{"compound": "Pt at the bcc Mo Σ5 (310)[001] symmetric tilt GB", "system": "substituting for Mo 1.2 Å from the boundary plane, one solute atom per 0.78 nm²", "method": "r2SCAN", "remark": "this method missed its lab check", "energy of the segregated solute minus that of the solute on a substitutional site in bulk Mo [eV]": -0.91}